When Nb4C3N2 (space group #12) is calculated with DFT-PBEsol, the E_f is -0.6 eV atom⁻¹. We ran HSE06@PBE on the (11-20) ordered Mg0.5Zn0.5Se surface (space group #156) (6.1-Å-thick slab) and found that its electron affinity (EA) is 3.2 eV. We ran revTPSS on a neutral Ca-on-Ni antisite in CaNi2P2 (space group I4/mmm) (25-atom cell, from the pure elements) (remark: doubtful: it includes the strain energy of another functional's geometry) and found that its energy of formation is 2.8 eV. We ran DFT-PBEsol on the (101) surface of BaMn2P2 (space group I4/mmm) (3.6 Å film) and found that its magnetic moment is 1.2 μ_B/atom. When the (0001) ordered W0.25Mo0.75 surface (space group #166) (4.5-Å-thick slab) is calculated with DFT-PBEsol (remark: doubtful), the D(E) averaged from about 0.2 eV below to about 0.2 eV above EF is 0.674 states/eV per atom. We ran PBEsol+D3(BJ) on the (001) rock-salt zinc oxide surface (space group #225) (10.7-Å-thick slab) and found that its specific surface energy is 1.5 J m⁻². When Li2ZnSi3 (space group #156) is calculated with PET-OMat-S (machine-learned potential), the bulk modulus B0 is 66 GPa. We ran RPBE on a neutral Ga-on-P antisite in zinc-blende GaP (space group F-43m) (32-atom cell) (remark: doubtful: the moment doesn't fit the electron count, so bands are partly filled on this k-mesh) and found that its net spin magnetic moment per cell is 0.889 Bohr magnetons and its highest spin moment of any atom is 0.112 Bohr magnetons. We ran DFT-PBEsol on the neutral Sc_{i} defect in ScInO3 (space group #155) (40-site supercell, all Δμ = 0 relative to the elemental phases) and found that its energy of formation is 1.2 eV. When In4Al2P3As3 (space group #8) is calculated with PET-OMat-S+D3(BJ) (machine-learned potential), the isotropic aggregate VS is 2.608 km/s and the Debye temperature (elastic) is 296.3 K. When the Pb_{Bi} defect in beta-bismuth tetratitanate (site fraction 1/4) is calculated with DFT-PBE, the unit cell dimension a is 14.89 Å, the length of lattice vector b is 3.796 Å, the lattice parameter c is 10.32 Å, the ⟨d⟩ from the doped site to its 5 NNs is 2.464 Å and the per-atom volume change ΔV/V0 is 0.494 %. We ran DFT-PBE on the (100) ordered Hf0.5Ti0.5O2 surface (space group #31) (7.8-Å-thick slab) and found that its electron affinity (EA) is 3.6 eV. When the (110) surface of fluorite-type PtAl2 (space group Fm-3m) (8.4 Å film) is calculated with rSCAN, the work function Φ is 4.6 eV. We ran DFT (r2SCAN) on WCrSi4 (space group #12) and found that its D(E) averaged from about 0.2 eV below to about 0.2 eV above EF is 0.086 states/eV per atom. We ran DFT-PBE on the C_{N} defect in WC-type tantalum nitride (site fraction 1/18) (remark: doubtful) and found that its D(E) averaged from about 0.4 eV below to about 0.4 eV above EF is 0.142 states/eV per atom. When In2AsN (space group #123) is calculated with vdW-DF-C09 (remark: doubtful: it includes the strain energy of another functional's geometry), the alloy formation enthalpy from the Fm-3m parent compounds InN and InAs is 424.6 meV per atom. When the neutral Ge_{Sn} defect in SnSi2Ge3 (space group #156) (24-site supercell, all Δμ = 0 relative to the elemental phases) is calculated with DFT (r2SCAN), the energy of formation is -0.3 eV. When the Cl_{O} defect (site 2 of 2) in a sheet of molybdenum dibromide dioxide (MoO2Br2) (doped with 25% chlorine) is calculated with DFT-PBE, the net spin magnetic moment per cell is 1 Bohr magnetons. When the (001) C54-titanium disilicide surface (6.4-Å-thick slab) is calculated with AM05 (remark: doubtful: it includes the strain energy of another functional's geometry), the specific surface energy is 2.2 J m⁻². When the (11-20) ordered Hg0.2Zn0.8Se0.6Te0.4 surface (space group #160) (6.2-Å-thick slab) is calculated with DFT (r2SCAN), the electron affinity (EA) is 3.7 eV. When InGaAlAs3 (space group Cm) is calculated with PBE+D3, the effective mass of electrons is 0.03 m_0. We ran DFT-PBE on the (11-20) CuPt-type In0.5Al0.5P surface (4.0-Å-thick slab) (remark: doubtful: it includes the strain energy of another functional's geometry) and found that its specific surface energy is 0.6 J m⁻². When the (100) Si5C3Ge2 surface (space group #5) (15.3-Å-thick slab) is calculated with DFT-PBEsol, the electron affinity (EA) is 4.3 eV. When ordered GaP0.6As0.4 (space group #160) is calculated with MACE-MPA-0 (machine-learned potential), the E_f is -0.4 eV atom⁻¹.